Simulation summary

[PBE+D3] zinc-blende ZnS, -1.5% biaxial strain in the (001) plane: energy relative to the unstrained cell = 2.622 meV/atom, mean in-plane stress, positive in tension = -1.454 GPa
[GFN1-xTB (tight binding)] In7AlN8 [Pm], -1% biaxial strain in the (001) plane: energy relative to the unstrained cell = 1.468 meV/atom, mean in-plane stress, positive in tension = -1.424 GPa
[PET-OMat-S (machine-learned potential)] TiV2NbO8 [Pm], +2.25% shear strain between [010] and [100] (remark: doubtful): energy relative to the unstrained cell = 0.612 meV/atom, shear stress = 0.479 GPa
[DFT-PBE] zircon-type YAsO4 [I41/amd], -0.8% uniaxial strain along [100]: energy relative to the unstrained cell = 0.601 meV/atom, uniaxial stress, positive in tension = -1.553 GPa
[DFT-PBEsol] Ag4CuAl5 [P-6m2], -2.25% uniaxial strain along [0001], other dimensions held (remark: doubtful): energy relative to the unstrained cell = 5.744 meV/atom
[SevenNet-0 (machine-learned potential)] CoNi3Si8 [Pm-3m], +0.5% biaxial strain in the (001) plane: energy relative to the unstrained cell = 0.109 meV/atom, mean in-plane stress, positive in tension = 0.268 GPa
[PET-OMat-S (machine-learned potential)] BaSr2Nb3O9 [P4/mmm], +2.4% biaxial strain in the (110) plane, other dimensions held: energy relative to the unstrained cell = 17.38 meV/atom, mean in-plane stress, positive in tension = 7.923 GPa
[MACE-MPA-0 (machine-learned potential)] ZrO2 [P42/nmc], -1.5% biaxial strain in the (001) plane: energy relative to the unstrained cell = 8.390 meV/atom, mean in-plane stress, positive in tension = -7.748 GPa